Simulation summary

Task: estimate the r2SCAN result for triclinic Ag2CdSiSe3S (#1).
Answer: compression modulus 40 GPa

Task: estimate the r2SCAN+U result for monoclinic Sm2MnTiO6 (#14).
Answer: compression modulus 173 GPa

Q: What does r2SCAN+rVV10 give for monoclinic Bi4O5Cl2 (#14)?
A: The compression modulus is 33 GPa.

Q: What does r2SCAN give for monoclinic BiRuTe (#14)?
A: The compression modulus is 107 GPa.

Task: estimate the r2SCAN+rVV10 result for triclinic Au2ThF8 (#2).
Answer: compression modulus 31 GPa

Q: What does r2SCAN give for cubic Tm3GaC (#221)?
A: The compression modulus is 93 GPa.

Task: estimate the r2SCAN result for orthorhombic NiVTe2 (#53).
Answer: compression modulus 26 GPa

Q: What does r2SCAN+rVV10 give for monoclinic Ca2Ti3O8 (#12)?
A: The compression modulus is 144 GPa.

Task: estimate the r2SCAN+U result for cubic Sc3GaO6 (#206).
Answer: compression modulus 186 GPa

Q: What does r2SCAN give for triclinic TiGe4O10 (#2)?
A: The compression modulus is 248 GPa.

Task: estimate the r2SCAN+rVV10 result for tetragonal TlSe.
Answer: compression modulus 31 GPa
In the lab, it shows a bulk modulus of 26.8 GPa (TlSe type (TlSe I), polycrystal, 298 K, high-pressure X-ray diffraction).

Q: What does r2SCAN+U give for monoclinic TiV(PO4)2 (#12)?
A: The compression modulus is 112 GPa.

Q: What does r2SCAN+U give for orthorhombic NaMgVO4 (#63)?
A: The compression modulus is 96 GPa.

Task: estimate the r2SCAN result for LiLa2IrO6 (P21/c).
Answer: compression modulus 106 GPa

Q: What does r2SCAN give for cubic Mg6SiO8 (#225)?
A: The compression modulus is 159 GPa.

Task: estimate the r2SCAN+rVV10 result for tetragonal Cu4TiTe4 (#121).
Answer: compression modulus 62 GPa

Task: estimate the r2SCAN result for orthorhombic Ti3Sn7O20 (#65).
Answer: compression modulus 216 GPa

Task: estimate the r2SCAN result for rhombohedral Ti5C3As2 (#166).
Answer: compression modulus 194 GPa

Task: estimate the r2SCAN result for orthorhombic LaNi4Rh (#65).
Answer: compression modulus 153 GPa

Q: What does r2SCAN give for trigonal Sr2Ga3Sn (#156)?
A: The compression modulus is 45 GPa.

Q: What does r2SCAN+D4 give for orthorhombic SiSe (#63)?
A: The compression modulus is 29 GPa.

Task: estimate the r2SCAN result for monoclinic SrPrCuGaO5 (#9).
Answer: compression modulus 121 GPa

Q: What does r2SCAN give for tetragonal Ni2Pa3B2N3 (#139)?
A: The compression modulus is 237 GPa.

Task: estimate the r2SCAN result for tetragonal TaAu3 (#129).
Answer: compression modulus 170 GPa